Simulation summary

## YMg9Pd3 [C2/m]
r2SCAN meta-GGA results
Y 4d partial density of states at the Fermi level per eV per Y atom: 1.73
Pd 4d partial density of states at the Fermi level per eV per Pd atom: 0.13

## SrSn2Se4 [Cmcm]
r²SCAN+rVV10 results
Sr 4d partial density of states at the Fermi level per eV per Sr atom: 0.081
Sn 5s partial density of states at the Fermi level per eV per Sn atom: 0.24
Sn 5p partial density of states at the Fermi level per eV per Sn atom: 0.052
Se 4p partial density of states at the Fermi level per eV per Se atom: 0.23

## Y3Pt2CuIn3 [P-62m]
r2SCAN meta-GGA results
Y 4d partial density of states at the Fermi level per eV per Y atom: 0.81
Pt 5d partial density of states at the Fermi level per eV per Pt atom: 0.18
Cu 3d partial density of states at the Fermi level per eV per Cu atom: 0.063
In 5s partial density of states at the Fermi level per eV per In atom: 0.031
In 5p partial density of states at the Fermi level per eV per In atom: 0.52

## Hf6C3ON2 [C2/m]
r2SCAN meta-GGA results
Hf 5d partial density of states at the Fermi level per eV per Hf atom: 0.34
C 2p partial density of states at the Fermi level per eV per C atom: 0.073
O 2p partial density of states at the Fermi level per eV per O atom: 0.077
N 2p partial density of states at the Fermi level per eV per N atom: 0.095

## CrMn [Pm-3m]
r2SCAN meta-GGA results
Cr 3d partial density of states at the Fermi level per eV per Cr atom: 0.79
Mn 3d partial density of states at the Fermi level per eV per Mn atom: 0.26

## TaCo3B2 [P6/mmm]
r2SCAN meta-GGA results
Ta 5d partial density of states at the Fermi level per eV per Ta atom: 0.61
Co 3d partial density of states at the Fermi level per eV per Co atom: 0.54
B 2p partial density of states at the Fermi level per eV per B atom: 0.14

## Pt4Cu [R-3m]
r2SCAN meta-GGA results
Pt 5d partial density of states at the Fermi level per eV per Pt atom: 1.31
Cu 3d partial density of states at the Fermi level per eV per Cu atom: 0.41

## Ba4Pd3Ge [Pmm2]
r2SCAN meta-GGA results
Ba 5d partial density of states at the Fermi level per eV per Ba atom: 0.43
Pd 4d partial density of states at the Fermi level per eV per Pd atom: 0.19
Ge 4s partial density of states at the Fermi level per eV per Ge atom: 0.010
Ge 4p partial density of states at the Fermi level per eV per Ge atom: 1.09

## V4ZnC3 [P63/mmc]
r2SCAN meta-GGA results
V 3d partial density of states at the Fermi level per eV per V atom: 0.70
Zn 3d partial density of states at the Fermi level per eV per Zn atom: 0.025
C 2p partial density of states at the Fermi level per eV per C atom: 0.045

## Zr6RuCl15 [Im-3m]
r²SCAN+rVV10 results
Zr 4d partial density of states at the Fermi level per eV per Zr atom: 1.17
Ru 4d partial density of states at the Fermi level per eV per Ru atom: 0.026
Cl 3p partial density of states at the Fermi level per eV per Cl atom: 0.067

## Cu5SiSb [P4/mmm]
r2SCAN meta-GGA results
Cu 3d partial density of states at the Fermi level per eV per Cu atom: 0.089
Si 3p partial density of states at the Fermi level per eV per Si atom: 0.43
Sb 5s partial density of states at the Fermi level per eV per Sb atom: 0.045
Sb 5p partial density of states at the Fermi level per eV per Sb atom: 0.34

## β-diniobium carbide [P-31m]
r2SCAN meta-GGA results
Nb 4d partial density of states at the Fermi level per eV per Nb atom: 0.48
C 2p partial density of states at the Fermi level per eV per C atom: 0.065